crystal, space group, case, theory, remark, result
Sc5Co4Cu, P4/mmm, -, SG4, -, density of states within about 0.2 eV of the Fermi level 0.524 states/eV per atom
Ni3Si, Pm-3m, -, r2SCAN+rVV10, -, "density of states within about 0.2 eV of the Fermi level 0.542 states/eV per atom; mean Fermi velocity 1.592 10⁵ m/s; Drude plasma energy (mean over directions) 1.987 eV; resistivity times mean free path, ρλ (mean over directions) 22.56 10⁻¹⁶ Ω m²"
F6RhSr, "R-3, #148", using the CaRhF6 cell parameters, GGA-PBEsol, -, density of states within about 0.2 eV of the Fermi level 0.937 states/eV per atom; spin polarisation near the Fermi level -98.44 %; largest spin moment on one atom 0.588 μB
NbPt2Zn, "P4/mmm, #123", -, LDA, -, density of states within about 0.2 eV of the Fermi level 0.368 states/eV per atom; shear modulus (Hill average) 104.0 GPa; Young's modulus (Hill average) 272.5 GPa; elastic constant C11 407.3 GPa; elastic constant C12 119.5 GPa; elastic constant C13 195.5 GPa
SnAgGe, F-43m, -, SOGGA, -, density of states within about 0.2 eV of the Fermi level 0.550 states/eV per atom
Ir2CuAl, P4mm, -, GGA-PBEsol, -, density of states within about 0.2 eV of the Fermi level 0.747 states/eV per atom; mean Fermi velocity 3.611 10⁵ m/s; shear modulus (Hill average) 100.5 GPa; Young's modulus (Hill average) 265.5 GPa; elastic constant C11 342.8 GPa; elastic constant C12 184.4 GPa
Ge2Sc, "Cmcm, #63", under uniaxial strain of +3.6% in the [001] direction, HSE, -, "density of states within about 0.2 eV of the Fermi level 0.304 states/eV per atom; energy relative to the unstrained cell 11.58 meV/atom; uniaxial stress, positive in tension 5.757 GPa"
FeNiP, "P-62m, #189", +5.4% [11-20]/[0001] shear strain, LDA, -, density of states within about 0.2 eV of the Fermi level 0.726 states/eV per atom; spin polarisation near the Fermi level -65.86 %; largest spin moment on one atom 1.296 μB
ZrRh, Pnma, -, LDA (VWN), -, density of states within about 0.2 eV of the Fermi level 0.538 states/eV per atom
ScZn2, P6/mmm, "-3% biaxial strain in the (0001) plane, other dimensions held", r²SCAN, -, "density of states within about 0.2 eV of the Fermi level 0.541 states/eV per atom; mean Fermi velocity 5.483 10⁵ m/s; energy relative to the unstrained cell 25.32 meV/atom; mean in-plane stress, positive in tension -8.633 GPa"
STeV, "P3m1, #156", using the SnSTe cell parameters, rVV10+SOC, -, "density of states within about 0.2 eV of the Fermi level 0.955 states/eV per atom; largest spin moment on one atom 1.603 μB; largest orbital moment on one atom, in size 0.034 μB"
BaSrSb, P4/nmm, -, SOGGA, -, density of states within about 0.2 eV of the Fermi level 1.618 states/eV per atom
Al2NiRh, "R3m, #160", -, r2SCAN+rVV10, -, density of states within about 0.2 eV of the Fermi level 0.566 states/eV per atom; mean Fermi velocity 4.172 10⁵ m/s
Y2NBi, P4/nmm, +2% biaxial strain in the (110) plane, TM, -, "density of states within about 0.2 eV of the Fermi level 0.094 states/eV per atom; energy relative to the unstrained cell 9.817 meV/atom; mean in-plane stress, positive in tension 3.448 GPa"
GaP, "P-6m2, #187", -, LDA, -, density of states within about 0.2 eV of the Fermi level 0.400 states/eV per atom; mean Fermi velocity 10.73 10⁵ m/s; energy relative to the zinc blende structure 488.5 meV/atom
PdS2Ta, "P-6m2, #187", -, OFR2, -, density of states within about 0.2 eV of the Fermi level 0.532 states/eV per atom; mean Fermi velocity 3.465 10⁵ m/s
ordered Ta1.5Nb0.5Rh2In, "Amm2, #38", +0.8% biaxial strain parallel to (010), WC, -, density of states within about 0.2 eV of the Fermi level 0.747 states/eV per atom
Ga2LaMn2, "I4/mmm, #139", -, LDA, not the ground state, density of states within about 0.2 eV of the Fermi level 0.926 states/eV per atom; spin polarisation near the Fermi level -14.02 %; largest spin moment on one atom 3.811 μB
ZrRu2Sn, Fm-3m, -, LDA (VWN), -, density of states within about 0.2 eV of the Fermi level 0.124 states/eV per atom
Ta3Mo, P2/m, -, LDA, -, density of states within about 0.2 eV of the Fermi level 1.004 states/eV per atom; mean Fermi velocity 4.834 10⁵ m/s
Cu3RuY4, "P4/mmm, #123", -, rev-vdW-DF2, -, density of states within about 0.2 eV of the Fermi level 0.670 states/eV per atom
BaPtZn, "P-6m2, #187", -, HSEsol+SOC, -, density of states within about 0.2 eV of the Fermi level 0.314 states/eV per atom; mean Fermi velocity 6.476 10⁵ m/s
ε-Ti2N, P42/mnm, -, LDA (VWN), -, density of states within about 0.2 eV of the Fermi level 0.495 states/eV per atom
Mg5Ni, P4/mmm, -, OFR2, -, density of states within about 0.2 eV of the Fermi level 0.416 states/eV per atom